DFT results

compound & symmetry & functional & formation energy [eV/atom] \\
\hline
Hf-Pd-Bi compound Hf₃Pd₁₂Bi & P4/mmm, No. 123 & DFT-r2SCAN & -0.7 \\
Ag-Zn-Ga compound Ag₅ZnGa₆ & C2/m, No. 12 & DFT-r2SCAN & 0.1 \\
Ca₃Si₂As₄ & C2/c, No. 15 & DFT-r2SCAN & -1.0 \\
CePuVN₄ (cerium plutonium vanadium nitride) & P1̄, No. 2 & DFT-r2SCAN & -1.5 \\
TmRu₃B₂ (thulium ruthenium boride) & P6/mmm, No. 191 & DFT-r2SCAN & -0.5 \\
SrNiP (strontium nickel phosphide) & Cmce, No. 64 & DFT-r2SCAN & -1.0 \\
Ta-Mo compound TaMo₆ & I4/mmm, No. 139 & DFT-r2SCAN & -0.1 \\
C₁₅H₁₂N₂O₃ & P2₁, No. 4 & r2SCAN+rVV10 & -0.1 \\
C₈H₇N₃O & P2₁/c, No. 14 & r2SCAN+rVV10 & -0.1 \\
Ba₂PtAu₃Ge₄ (barium platinum gold germanide) & P4̄m2, No. 115 & DFT-r2SCAN & -0.6 \\
Y2PdAu & Amm2 & DFT-r2SCAN & -0.9 \\
Ag₂Cl₃ (silver chloride) & C2/c, No. 15 & r2SCAN+rVV10 & -0.6 \\
Mg4In5Sn2 & P2/m & DFT-r2SCAN & -0.1 \\
Ti4Cu2O & Fd-3m & DFT-r2SCAN & -1.0 \\
Cr-Ni-Rh compound CrNi₅Rh₂ & Pbam, No. 55 & DFT-r2SCAN & 0.0 \\
AgPSe3F6 & C2/m & r2SCAN+rVV10 & -1.8 \\
ordered CaGa₀.₅Al₁.₅ & Pmm2, No. 25 & DFT-r2SCAN & -0.4 \\
Tl₄As₂O₇ & P3̄m1, No. 164 & DFT-r2SCAN & -1.2 \\
Sr2Ir4SnSb3 & P-4m2 & DFT-r2SCAN & -0.6 \\
LaAuSnTe₃ (lanthanum gold tin telluride) & P2₁/m, No. 11 & r2SCAN+rVV10 & -0.8 \\
ScRhO₃ (scandium rhodium oxide) & P2₁/c, No. 14 & DFT-r2SCAN & -2.4 \\
Sc-Ni-Ga compound ScNi₂Ga₃ & P6/mmm, No. 191 & DFT-r2SCAN & -0.5 \\
Mg₂SBr₂ & R3̄m, No. 166 & r2SCAN+rVV10 & -1.7 \\
GdPuH₂I₄ & P6̄m2, No. 187 & r2SCAN+rVV10 & -1.3 \\